First-principles data

Zr6FeZn5 (space group Immm) was studied in DFT-LDA, where its net magnetic moment μ equals 0.00 Bohr magnetons per atom. Within PET-OMAD-S (machine-learned potential), K4LiCuAsBi (space group Cm) is found to have an E_f of -0.36 eV atom⁻¹.